Computed values

Q: What does MS2 give for Sr4Sb2O (I4mm)?
A: The CBM effective mass is 0.24 m₀.

Task: estimate the DFT-r2SCAN result for RaBiO2I (Cmcm).
Answer: CBM effective mass 0.61 m₀